Simulation summary

(001)-oriented Hf3Te2 surface [I4/mmm, No. 139]
functional: r2SCAN+D4
surface energy γ: 0.17 J m-2

(21-1)-oriented ZrTa11Si24 surface [C2, No. 5]
functional: r2SCAN
surface energy γ: 2.08 J m-2

(001)-oriented Mo4O11 surface [P21/c, No. 14]
functional: r2SCAN
surface energy γ: 0.63 J m-2

(110)-oriented La2Zn3Ga5 surface [P-4m2, No. 115]
functional: r2SCAN
surface energy γ: 1.18 J m-2

(071)-oriented La7Ru3 surface [Pnma, No. 62]
functional: r2SCAN+rVV10
surface energy γ: 0.96 J m-2

(11-23)-oriented Hf4Al3 surface [P6/mmm, No. 191]
functional: r2SCAN
surface energy γ: 2.13 J m-2

(001)-oriented La3Pd4Zn4 surface [Immm, No. 71]
functional: PBEsol
surface energy γ: 1.15 J m-2

(110)-oriented Cu2HgSiTeS3 surface [Cm, No. 8]
functional: r2SCAN
remark: may be polar
surface energy γ: 0.41 J m-2

(210)-oriented Co2NiGe2 surface [Pmma, No. 51]
functional: r2SCAN
surface energy γ: 1.82 J m-2

(311)-oriented Nb3Zn3N surface [Fd-3m, No. 227]
functional: r2SCAN+rVV10
surface energy γ: 2.57 J m-2

(110)-oriented BiScO4 surface [P2/c, No. 13]
functional: r2SCAN+rVV10
surface energy γ: 1.23 J m-2

(01-1)-oriented AgSn8W7O32 surface [P1, No. 1]
functional: r2SCAN
surface energy γ: 0.41 J m-2

HoFe4Al8 [I4/mmm], (100) surface
functional: r2SCAN
surface energy γ: 1.66 J m-2

Cu3Ag4 [I4/mmm], (105) surface
functional: r2SCAN
surface energy γ: 1.19 J m-2

(011)-oriented Ca5Ge3O11 surface [P-1, No. 2]
functional: r2SCAN+rVV10
surface energy γ: 0.98 J m-2

(110)-oriented Zr2O surface [Pbcn, No. 60]
functional: r2SCAN
surface energy γ: 1.75 J m-2